As$_2$Mo$_2$P (space group Imm2) (Imm2 site ordering, fraction of unlike pairs = 10%) was studied in MACE-MPA-0 (machine-learned potential), where its total energy with respect to the Imm2 configuration with 30% unlike-atom pairs equals 11.26 meV/atom.